| formula | space group | functional | remark | result |
|---|---|---|---|---|
| CuAl | Pm-3m | r2SCAN | - | density of states within about 0.2 eV of the Fermi energy 0.289 states/eV per atom; mean Fermi speed 9.040 10⁵ m/s |
| Co1 Cu2 Ti1 | P4mm, No. 99 | PBEsol | doubtful | density of states within about 0.2 eV of the Fermi energy 0.549 states/eV per atom |
| B2 MgLa | Pm-3m, No. 221 | PBE | - | density of states within about 0.2 eV of the Fermi energy 1.066 states/eV per atom; mean Fermi speed 3.479 10⁵ m/s; Drude plasma energy ħω_p averaged over directions 3.817 eV; direction-averaged ρλ 14.45 10⁻¹⁶ Ω m² |
| NbIr3 | Pm-3m | LDA | - | density of states within about 0.2 eV of the Fermi energy 0.389 states/eV per atom; mean Fermi speed 6.224 10⁵ m/s |